Calculated properties

We ran ensemble Monte Carlo (on r²SCAN's valleys corrected by HSE06) on chalcopyrite magnesium silicon nitride (bands: hse06, direction: fastest, kelvin: 600, field: 100, length: 50) and found that its electron mobility along the field by Monte Carlo at 600 K is 85 cm²/(V s).